DFT results

| crystal | space group | case | functional | remark | calculated energy gap [eV] |
|---|---|---|---|---|---|
| FeIr2Rh2 | Cm, No. 8 | - | HISS | not the ground state | 0.0 |
| Pb2SrS3 | P-3m1, No. 164 | using the Ba2SrS3 cell parameters | PBEsol | - | 1.2 |
| CaCd2ZnO4 | Imma | - | HSE06 | - | 2.0 |
| AgCuGa2 | I-4m2, No. 119 | - | HSE06 | - | 0.0 |
| WRu2Zn | Fm-3m | at 5 GPa | HSE06 | - | 0.0 |
| LaAuInGa2 | C2, No. 5 | - | PBEsol | - | 0.0 |
| MnGaO3 | P63/mmc, No. 194 | using the NiGaO3 cell parameters | HSE06 | doubtful: the run may have ended in a false, metastable or unconverged electronic or spin state | 0.0 |
| CaBiO2Cl | Cmcm, No. 63 | - | HSEsol | - | 4.5 |
| CaLaZnTaO6 | Cm, No. 8 | - | HSE06 | - | 5.5 |
| SrPtZn | P63/mmc, No. 194 | using the BaPtZn cell parameters | r2SCAN | - | 0.0 |
| CdTlAs3O6 | R3 | - | r2SCAN | - | 2.9 |
| sulfurous anhydride | P212121, No. 19 | at 8 gigapascals | B3LYP | - | 3.7 |
| BaSr5Ni2O8 | C2, No. 5 | - | GW (G0W0 from r2SCAN) | - | 2.9 |
| RhAl3 | P63/mmc, No. 194 | - | HSE06 | - | 0.0 |
| half-Heusler TiCoSb | F-43m | - | r2SCAN | - | 1.2 |
| Rb2H2Se | C2/c, No. 15 | using the Rb2H2Te cell parameters | AM05 | - | 2.6 |